According to hybrid DFT (HSE06), Mo at an interstitial site in wurtzite GaN in P63mc (total magnetic moment 2 μB for q = +4 and 3 μB for q = +3, metastable configuration at q = +4) (remark: from an extrapolated curve; such barriers missed their lab check, and real ones can be far lower) has a classical electron capture barrier at charge +4 from the configuration coordinate diagram of 1.14 eV.
According to hybrid DFT (HSE06), Ni incorporated on the Ga sublattice in zinc-blende GaAs in F-43m (net magnetization 2 μB (q = -1), 1 μB (q = -2)) (remark: such barriers missed their lab check, and real ones can be far lower) has a classical electron capture barrier at charge -1 from the configuration coordinate diagram of 0.00 eV, a non-radiative electron-capture barrier by Marcus theory, starting from charge state -1 of 0.00 eV and a Marcus barrier for hole capture in charge state -2 of 2.31 eV.
At the DD-r2SCAN level, Sr incorporated on the Hf sublattice next to H at an interstitial site in monoclinic HfO2 in P21/c (net magnetization 1 μB (q = 0), 0 μB (q = -1)) (remark: one charge is never the lowest (negative U); the host also self-traps holes; from an extrapolated curve; such barriers missed their lab check, and real ones can be far lower) shows a classical h⁺ capture barrier (CCD curve crossing, q_initial = -1) of 0.00 eV and a Marcus barrier for hole capture in charge state -1 of 0.00 eV.
At the DFT (r2SCAN) level, Ru incorporated on the Al sublattice in wurtzite AlN (net magnetization 0 μB (q = +1), 1 μB (q = 0)) (remark: from an extrapolated curve; such barriers missed their lab check, and real ones can be far lower) shows a classical electron capture barrier at charge +1 from the configuration coordinate diagram of 1.24 eV.
At the DD-r2SCAN level, antisite Si on the N sublattice in β-Si3N4 in P63/m (on N bonded to 3 Si at 1.73 Å on average, magnetization 1 μB per cell at charge 0 and 0 μB per cell at charge -1, not the lowest-energy form at charge -1) (remark: one charge is never the lowest (negative U); such barriers missed their lab check, and real ones can be far lower) shows a classical electron capture barrier at charge 0 from the configuration coordinate diagram of 0.64 eV and a non-radiative electron-capture barrier by Marcus theory, starting from charge state 0 of 0.63 eV.
At the hybrid DFT (HSE06) level, interstitial Fe in 4H-SiC in P63mc (net spin 3 μB at charge +1 and 2 μB at charge 0, in a metastable form at charge 0) (remark: such barriers missed their lab check, and real ones can be far lower) shows a classical electron capture barrier at charge +1 from the configuration coordinate diagram of 0.43 eV, a non-radiative electron-capture barrier by Marcus theory, starting from charge state +1 of 0.21 eV, a classical h⁺ capture barrier (CCD curve crossing, q_initial = 0) of 1.48 eV and a Marcus barrier for hole capture in charge state 0 of 2.05 eV.
At the DFT (r2SCAN) level, Mn incorporated on the Hf sublattice in ordered Hf0.5Zr0.5O2 in Pc (net magnetization 3 μB (q = 0), 4 μB (q = -1)) (remark: the host also self-traps holes; such barriers missed their lab check, and real ones can be far lower) shows a classical h⁺ capture barrier (CCD curve crossing, q_initial = -1) of 0.06 eV and a Marcus barrier for hole capture in charge state -1 of 0.02 eV.
At the DD-r2SCAN level, Ir at an interstitial site in alpha-quartz SiO2 in P3221 (total magnetic moment 0 μB for q = +3 and 1 μB for q = +2, metastable configuration at q = +2) (remark: a lower electronic state was found; an unsure charge correction; such barriers missed their lab check, and real ones can be far lower) shows a classical h⁺ capture barrier (CCD curve crossing, q_initial = +2) of 0.00 eV and a Marcus barrier for hole capture in charge state +2 of 0.00 eV.
According to DFT (r2SCAN), Tc incorporated on the Ga sublattice in monoclinic Ga2O3 (on Ga bonded to 4 O at 1.84 Å on average, magnetization 1 μB per cell at charge +3 and 2 μB per cell at charge +2, not the lowest-energy form at charge +2) (remark: such barriers missed their lab check, and real ones can be far lower) has a classical electron capture barrier at charge +3 from the configuration coordinate diagram of 0.61 eV and a non-radiative electron-capture barrier by Marcus theory, starting from charge state +3 of 0.76 eV.
According to hybrid DFT (HSE06), Hf incorporated on the In sublattice next to a vacancy on the O sublattice in InGaZnO4 in P2/m (cation-ordered cell, In site with 6 O neighbours (mean In–O 2.19 Å), O site with 1 Ga + 3 In neighbours (mean 2.15 Å), total moment 1 μB at q = +2 and 0 μB at q = +1, metastable configuration at q = +1) (remark: one charge is never the lowest (negative U); the pair isn't bound at some charges; such barriers missed their lab check, and real ones can be far lower) has a classical h⁺ capture barrier (CCD curve crossing, q_initial = +1) of 0.52 eV.
According to hybrid DFT (HSE06), a vacancy on the O sublattice in Si2N2O in Cmc21 (net magnetization 0 μB (q = +2), 1 μB (q = +1)) (remark: one charge is never the lowest (negative U); from an extrapolated curve; such barriers missed their lab check, and real ones can be far lower) has a classical electron capture barrier at charge +2 from the configuration coordinate diagram of 0.80 eV.
At the hybrid DFT (HSE06) level, Cu incorporated on the In sublattice in bixbyite In2O3 in Ia-3 (on In bonded to 6 O at 2.19 Å on average, magnetization 2 μB per cell at charge 0 and 1 μB per cell at charge -1, not the lowest-energy form at charge 0) (remark: the host also self-traps holes; such barriers missed their lab check, and real ones can be far lower) shows a classical h⁺ capture barrier (CCD curve crossing, q_initial = -1) of 0.12 eV and a Marcus barrier for hole capture in charge state -1 of 0.06 eV.
At the HISS level, interstitial Ir in alpha-Al2O3 in R-3c (net spin 0 μB at charge -1 and 1 μB at charge -2) (remark: the same atoms are lower as another defect; one vibration describes it poorly; such barriers missed their lab check, and real ones can be far lower) shows a classical electron capture barrier at charge -1 from the configuration coordinate diagram of 0.35 eV.
According to hybrid DFT (HSE06), Ta on Si's site in zinc-blende SiGe in F-43m (an ordered alloy, net spin 1 μB at charge 0 and 2 μB at charge -1) (remark: such barriers missed their lab check, and real ones can be far lower) has a classical electron capture barrier at charge 0 from the configuration coordinate diagram of 1.51 eV and a non-radiative electron-capture barrier by Marcus theory, starting from charge state 0 of 1.47 eV.
At the DFT (r2SCAN) level, Ru incorporated on the Zr sublattice in monoclinic ZrO2 (total magnetic moment 1 μB for q = -3 and 0 μB for q = -4, metastable configuration at q = -3) (remark: one charge is never the lowest (negative U); a lower electronic state was found; the carrier changes its orbital on the way; one vibration describes it poorly; such barriers missed their lab check, and real ones can be far lower) shows a classical electron capture barrier at charge -3 from the configuration coordinate diagram of 0.39 eV and a non-radiative electron-capture barrier by Marcus theory, starting from charge state -3 of 0.16 eV.
According to DFT (r2SCAN), a vacancy on the P sublattice in cubic InP in F-43m (net magnetization 0 μB (q = +1), 1 μB (q = 0)) (remark: one charge is never the lowest (negative U); one vibration describes it poorly; such barriers missed their lab check, and real ones can be far lower) has a classical electron capture barrier at charge +1 from the configuration coordinate diagram of 0.06 eV, a non-radiative electron-capture barrier by Marcus theory, starting from charge state +1 of 0.05 eV, a classical h⁺ capture barrier (CCD curve crossing, q_initial = 0) of 0.40 eV and a Marcus barrier for hole capture in charge state 0 of 0.10 eV.